DFT results

PdNiFe$_{2}$ (Cmmm) was studied in PBEsol (remark: without LO-TO splitting), where its top zone-centre optical mode equals 301 cm⁻¹.

InGeTe (R-3m) was studied in rev-vdW-DF2, where its computed VBM–CBM gap equals 0.00 eV.